Computed values

triclinic Fe2AgBr6Cl2 in P-1, no. 2 by r2SCAN+U+rVV10 => volume 32 Å³ per atom
trigonal Bi3Au8Sr in P3m1, no. 156 by r²SCAN => volume 22 Å³ per atom